Task: estimate the WC result for Ca1 Li1 Sn1 in P-6m2, hexagonal.
Answer: density of states within about 0.2 eV of the Fermi energy 0.415 states/eV per atom